Calculated properties

monoclinic hafnium oxide (P21/c), nearest-neighbor Zr_Hf–Cu_i pair, charge +2, spin 1/2, about C1 symmetry, nucleus: O with 1 Cu at 1.91 Å, 2 Hf at 2.15 to 2.18 Å and 1 Zr at 2.23 Å, 1.91 Å from the atom with the most spin
functional: r2SCAN on HSE06 geometries
remark: in a test radical the isotropic part was over 25% off the all-electron value
¹⁷O isotropic hyperfine coupling constant: -43.4 MHz
anisotropic ¹⁷O hyperfine coupling constant b (A∥ = a + 2b): -18.3 MHz